V2SiGeO4 (space group R-3m, rhombohedral), (1+1) SL / r2SCAN meta-GGA / density of states within about 0.4 eV of the Fermi level: 0.593 states/eV per atom
PdPtSi (space group P4/nmm, tetragonal) / N12 / density of states within about 0.4 eV of the Fermi level: 0.219 states/eV per atom
α-Y / r2SCAN meta-GGA / density of states within about 0.4 eV of the Fermi level: 1.640 states/eV per atom
FeRuSi4 (space group P4/mmm, tetragonal), (1+1) SL / HSE06 hybrid DFT / density of states within about 0.4 eV of the Fermi level: 0.210 states/eV per atom
cubic perovskite BaPbO3 / DFT-LDA / density of states within about 0.4 eV of the Fermi level: 0.499 states/eV per atom
VCrN (space group P31m, trigonal), (1+1) SL / TASK / density of states within about 0.4 eV of the Fermi level: 0.838 states/eV per atom
Al2Ga2N2PAs (space group Amm2, orthorhombic), (1+1) SL / r2SCAN+rVV10 / density of states within about 0.4 eV of the Fermi level: 0.070 states/eV per atom
AuCuAgS2 (space group Pmmn), 2 + 2 superlattice / DFT (PBEsol) / density of states within about 0.4 eV of the Fermi level: 0.284 states/eV per atom
Hf4CN2 (space group I-4m2, tetragonal) / LAK / density of states within about 0.4 eV of the Fermi level: 0.451 states/eV per atom
Ca2HfTiSb4 (space group P2/m), 1 + 1 superlattice / r2SCAN-L / density of states within about 0.4 eV of the Fermi level: 0.370 states/eV per atom
CoAlGe (space group P4/nmm, tetragonal) / WC / density of states within about 0.4 eV of the Fermi level: 0.486 states/eV per atom / spin polarisation near the Fermi level: 11.24 % / largest spin moment on one atom: 0.363 μB
LaCoBi2 (space group P4/nmm) / DFT (PBEsol) / density of states within about 0.4 eV of the Fermi level: 0.689 states/eV per atom / spin polarisation near the Fermi level: -12.31 % / largest spin moment on one atom: 0.969 μB
CoGe (space group Pnma, orthorhombic) / r2SCAN meta-GGA / density of states within about 0.4 eV of the Fermi level: 0.751 states/eV per atom
LaAg2AlIn (space group I4mm, tetragonal), (1+1) SL / DFT (PBEsol) / density of states within about 0.4 eV of the Fermi level: 0.618 states/eV per atom
Ti2C (space group P-3m1, trigonal) / MS-B86bl / density of states within about 0.4 eV of the Fermi level: 0.805 states/eV per atom
NbWS4 (space group R-3m, rhombohedral), (1+1) SL / r2SCAN+rVV10 / density of states within about 0.4 eV of the Fermi level: 0.428 states/eV per atom
Ba2Sr2Pt2AuZn (space group P-6m2, hexagonal), (2+2) SL / BLYP / density of states within about 0.4 eV of the Fermi level: 0.571 states/eV per atom
β-MoGe2 / DFT (PBEsol) / density of states within about 0.4 eV of the Fermi level: 0.259 states/eV per atom
ZrNi2Ge2 (space group I4/mmm, tetragonal) / revTPSS / density of states within about 0.4 eV of the Fermi level: 0.645 states/eV per atom
ScCoBC (space group Pmm2, orthorhombic), (3+3) SL / DFT (PBEsol) / density of states within about 0.4 eV of the Fermi level: 0.585 states/eV per atom
TiPdAu (space group Cmmm, orthorhombic), (1+1) SL / DFT-LDA / density of states within about 0.4 eV of the Fermi level: 0.571 states/eV per atom
A15 Ta3Sb / r2SCAN+SOC / density of states within about 0.4 eV of the Fermi level: 0.452 states/eV per atom
MnRuAs2P2 (space group P2, monoclinic), (2+2) SL / DFT (PBEsol) / density of states within about 0.4 eV of the Fermi level: 0.395 states/eV per atom / spin polarisation near the Fermi level: -48.27 % / largest spin moment on one atom: 1.208 μB
Ba3PtPd4Au4 (space group C2/m, monoclinic), (1+1) SL / HSE06 hybrid DFT / density of states within about 0.4 eV of the Fermi level: 0.253 states/eV per atom